HSE06 run on Sc7Cl12 (R-3), Y substituting for Sc (6-fold site), 1 in 14 finished: density of states N(E) averaged over approximately EF ± 0.4 eV = 0.447 states/eV per atom